zinc blende GaN with Ca on 16.7% of the cation sites and Hf on 16.7% of the cation sites, stress-free, one quasi-random Ga32Ca8Hf8N48 cell
functional: LDA
remark: not checked against measurements
energy difference from the wurtzite phase, E − E_wurtzite: 43.3 meV per formula unit

c-Si, Ag_Si center, charge 0, spin 1/2, about Cs symmetry, nucleus: Si with 4 Si at 2.35 to 2.36 Å, 6.71 Å from the atom with the most spin, mean of 2 alike
functional: HSE06
remark: not the lowest state that a search found; not HSE06's ground state; may be spin-contaminated; sensitive to the k-mesh; rough, as it's sensitive to the k-mesh; the isotropic part lacks core polarization
smallest-magnitude principal value of the ²⁹Si hyperfine tensor: -15.7 MHz
²⁹Si hyperfine parameter A_2 (principal values ordered by magnitude): -16.2 MHz
²⁹Si principal hyperfine coupling constant of largest magnitude: -28.0 MHz

Pd5HgAs (P4/mmm, No. 123), after r2SCAN structural relaxation
functional: HSE06 + Boltzmann transport with a constant mean free path
remark: not checked against measurements
[ρ(B) − ρ(0)]/ρ(0) (orbital, B ⊥ J, mean of three axes, Bλ = 100 T nm): 1.9 %
[ρ(B) − ρ(0)]/ρ(0) (orbital, B ⊥ J, mean of three axes, Bλ = 1000 T nm): 42 %
ordinary (orbital) longitudinal magnetoresistance averaged over three axes at a field–mean-free-path product of 100 T nm: 0.71 %
ordinary (orbital) longitudinal magnetoresistance averaged over three axes at a field–mean-free-path product of 1000 T nm: 15 %

isolated Ti⁰–Rb⁰ atom pair, energetically lowest electronic state obtained
functional: scalar-relativistic r²SCAN
energy gap between the two lowest electronic configurations found at 1.2 Å: 0.15 eV
energy gap between the two lowest electronic configurations found at 1.3 Å: 0.17 eV
energy gap between the two lowest electronic configurations found at 1.4 Å: 0.43 eV
energy gap between the two lowest electronic configurations found at 1.5 Å: 0.60 eV
energy gap between the two lowest electronic configurations found at 1.6 Å: 0.69 eV
energy gap between the two lowest electronic configurations found at 1.8 Å: 0.72 eV